According to RPBE on rescaled r2SCAN geometries, a suspended (110)-oriented film, 3.1 nm in thickness, of AlPt in P2$_1$3 (54 atomic layers, both faces Al-terminated and cut 0.65 Å above the next Al/Pt layer) (remark: this method missed its lab check on elements' work functions) has a work function of 4.53 eV.
At the rev-vdW-DF2 level, NO-covered Al-terminated Ni$_2$Al$_3$(10-11) (1.21 nm² cell) shows a Φ at 0.8 adsorbates per nm² of 4.07 eV, a mean net charge per adsorbate from Bader analysis, coverage 0.8 per nm² of -2.53 e, a Φ at 4.1 adsorbates per nm² of 5.11 eV, a mean net charge per adsorbate from Bader analysis, coverage 4.1 per nm² of -2.50 e, a Φ at 9.1 adsorbates per nm² of 5.57 eV and a mean net charge per adsorbate from Bader analysis, coverage 9.1 per nm² of -2.46 e.